Calculated properties

Crystal; Space group; System; Theory; Result
AgBi2F8; C2/m; -; DFT (PBEsol); elastic Debye temperature 265.8 K
Mg5Sc3; Cmmm; -; PET-OMAD-S (machine-learned potential); bulk modulus 44 GPa
Mn5Co6Si; Immm; under biaxial strain of +4.5% in the (001) plane; DFT (r2SCAN); magnetic moment 1.77 μB/atom
Li5HF4; R-3m; +3% biaxial strain in the (0001) plane; SG4; electron effective mass 0.74 m_e